Computed values

With r2SCAN+rVV10, we obtain for AuNaTe4 (P21/c, monoclinic) a G of 10 GPa and a Young modulus of 27 GPa. With DFT-r2SCAN, we obtain for Al2OsSiTh (I4mm, tetragonal) a G of 47 GPa and a Young modulus of 124 GPa. With DFT-r2SCAN, we obtain for BeFeMnSi (I-4m2, tetragonal) a G of 99 GPa and a Young modulus of 251 GPa. Calculations on U2Co2Al (P4/mbm) with DFT-r2SCAN yield a G of 33 GPa and a Young modulus of 90 GPa.